DFT results

[r2SCAN] Pd at the coincidence-site interface formed by Cu(111) and wurtzite-type AlN(000-1) with N termination, most stable site, one solute atom per 0.72 nm², matched at 13:9 surface cells, rotated by 13.9°, AlN strained by -2.2% and -2.2% (remark: an idealized interface, with no sites tried inside the AlN): solute-to-nearest-Cu distance for the Pd solute = 2.54 Å, Q_Bader(Pd solute) = -0.46 e, Hirshfeld magnetic moment on the Pd solute atom = 0.00 μB, Voronoi volume of the Pd solute = 11.9 Å^3